{"formula": "MgZn5O6", "sg": "P3m1", "case": "neutral O vacancy (site 1 of 6), 36-atom cell, from the pure elements", "xc": "MACE-MPA-0+D3(BJ) (machine-learned potential)", "defect formation energy [eV]": 4.3}